Calculated properties

Calculations on an iron interstitial (Fe(i)) in hexagonal boron nitride (with the pure elements as reservoirs) with r2SCAN+rVV10 with HSE06 band edges (remark: a lower state may be missing; not checked against measurements) yield a midgap formation energy of 3.62 eV and a lowest-formation-energy charge state at midgap of 1 e.
Calculations on an O atom (bonded to 1 In and 2 Ga; 2.44 Å from the defect) at interstitial H (charge -1; as a hydroxyl; nearest metals Ga at 2.4 Å, Zn at 2.6 Å, In at 2.9 Å, Zn at 3.0 Å and Zn at 3.0 Å) in amorphous multicomponent oxide with In, Ga and Zn cations in a mole ratio of 1:3:2 with HSE06 on r2SCAN geometries (remark: such values missed their lab check; a learned potential made the glass; metals trap two of the electrons, and in HSE06 such forms are almost never as stable as charge +1; includes a lasting rearrangement of the glass) yield a ¹⁷O quadrupole coupling C_Q (eQV_zz/h) of 4.52 MHz.
Calculations on tetragonal PdTeI (P4_2/mmc) (r2SCAN structure) with HSE06 + Boltzmann transport with a constant mean free path (remark: the same calculation in r2SCAN missed its lab check; without dispersion, so weakly bound layers or chains may lie too far apart; so anisotropic that a polycrystal's value can lie far from the mean; numerically unsure, as it hardly conducts in one direction) yield a normal Hall coefficient at 295 K (low field along a, negative for n-type conduction) of -4.77 ×10⁻¹⁰ m³/C, a weak-field ordinary Hall constant at 295 K for a c-axis field (positive if hole-like) of -415 ×10⁻¹⁰ m³/C and an ordinary Hall effect (OHE) coefficient averaged over orientations at 295 K (weak field, negative for electrons) of -142 ×10⁻¹⁰ m³/C.
Calculations on H adsorbed on free-standing single-layer 2H-MoTe2 with dielectric-dependent range-separated hybrid r2SCAN (remark: the same atoms are lower as another defect; such values missed their lab check) yield a (0/+1) CTL above the VBM of 1.14 eV, a (0/+1) CTL below the CBM of 0.77 eV, a (+1/0) charge transition level relative to the vacuum level of -4.26 eV, a (−1/0) CTL above the VBM of 1.60 eV, a (−1/0) CTL below the CBM of 0.30 eV and a (0/-1) charge transition level relative to the vacuum level of -3.80 eV.
With scalar-relativistic r2SCAN, we obtain for an isolated neutral Ru–Au atom pair (lowest electronic state found, positive if the Au end is positive) a μ(R = 1.5 Å) of 0.17 D, a μ(R = 1.6 Å) of 0.33 D, a μ(R = 1.8 Å) of -1.08 D, a μ(R = 2 Å) of -1.52 D, a μ(R = 2.2 Å) of -1.96 D and a μ(R = 2.4 Å) of -2.42 D.
With rev-vdW-DF2, we obtain for an ordered monolayer of the sulfonic acid C4H10O3S (R-SO3H → RSO3* + H*, R = butyl, H* on a surface anion) on clean Cu2O(111) surface (4.84 molecules per nm², 3 per cell) (remark: this kind of calculation missed its lab check; a non-stoichiometric surface may be more stable; not every molecule is bonded to the surface; protons moved, so the layer isn't quite the equation's product; includes a rearrangement of the surface) a monolayer thickness d between the uppermost atoms of the uncoated substrate and of the molecules, neglecting H of 7.5 Å.
With ωB97M-V//ωB97X-D3(BJ), we obtain for gaseous BF3(OH2) (name: aquatrifluoroboron) a H 1s AO contribution to the excess-electron MO (fragmented anion) of 98 % and a ⟨r²⟩^(1/2) of the extra electron's orbital in the dissociated anion of 1.0 Å.
With r2SCAN-D4/SMD//B3LYP-D4, we obtain for the aqueous cleavage of the Ga-N bond of Ga(OH)2(H2O)-NHGa(OH)2(H2O) (a cluster model of GaN) by NH2OH (by its O) (3 further explicit waters, etchant at 1 mol/L, a path on which the metal first binds the new group) (remark: this method missed its lab check; includes the metal's uptake of water; the metal may hold too few waters; forms with a further bridge, which can be much lower, were left out) a ΔG(separated reactants → reactant complex) at 25 °C of -24.7 kJ mol⁻¹, a free energy of the Ga–O bond-forming transition state TS1 relative to the isolated reactants at 25 °C of 17.2 kJ mol⁻¹, a free energy at 25 °C of the intermediate with the bond unbroken and a new non-aqua ligand on the metal centre, relative to the isolated reactants of -20.8 kJ mol⁻¹, a Gibbs energy of the Ga–N cleavage transition state (TS2) at 25 °C measured from the reactants at infinite separation of 33.0 kJ mol⁻¹ and a relative free energy of the product complex (PC) at 25 °C, with the sum of the isolated reactants set to zero of -37.1 kJ mol⁻¹.
With r2SCAN+rVV10, we obtain for the etch step (*Si)2SiF2 + HF(g) → (*Si)SiF3 + *SiH (HF breaking the Si-Si back bond; once the site has reacted with 1 F2) on F-terminated Si0.5Ge0.5(100)-(2×1) with one F per dimer atom (at the Si that starts bonded to F at 1.59, F at 1.59, Si at 2.33 and Si at 2.34 Å, whose 2.34 Å bond breaks, 1.22 nm² cell) (remark: one random arrangement of the alloy) a Si-F distance at the transition state (a bond that the reaction forms) of 1.79 Å, a Si-H distance at the transition state (a bond that the reaction forms) of 1.91 Å, a scissile F–H bond length in the transition structure of 1.09 Å, a TS bond distance of the Si–Si bond cleaved in the reaction of 2.87 Å and a lower limit for the imaginary reaction-coordinate frequency of the activated complex of 645 cm⁻¹.
Calculations on zinc at the silicon position (Zn(Si)) in β-silicon nitride (net spin 1 μB at charge +1 and 2 μB at charge 0) with r2SCAN (remark: the spin is unsure; a lower electronic state was found; one vibration describes it poorly; one charge would lose its carrier to a band; such values missed their lab check) yield an effective mode energy in charge state +1, one-dimensional +1/0 configuration coordinate of 71 meV, a HR factor, q = 0, starting at the q = +1 geometry of 100, an effective mode energy in charge state 0, one-dimensional +1/0 configuration coordinate of 37 meV and an emission bandwidth at 0 K for electron capture by a center of charge +1 of 1.00 eV.
With r2SCAN, we obtain for the Σ43 (335)[1-10] symmetric tilt grain boundary in bcc Ta (remark: not checked against measurements; a lower structure may exist; may depend on the cell's size) an interfacial work of separation of 4.96 J m⁻².
With r2SCAN, we obtain for a Ga atom (bonded to 4 O; 3.03 Å from the defect) at an O vacancy holding two H (charge 0; as two H on metals; the missing O was bonded to 3 In; nearest metals In at 2.0 Å, In at 2.2 Å, In at 2.3 Å, Ga at 3.0 Å and Zn at 3.1 Å) in amorphous multicomponent oxide with In, Ga and Zn cations in a mole ratio of 4:2:3 (remark: such values missed their lab check; a learned potential made the glass) a gallium-71 quadrupolar coupling C_Q of 8.1 MHz and a quadrupolar asymmetry parameter ηQ of 0.67.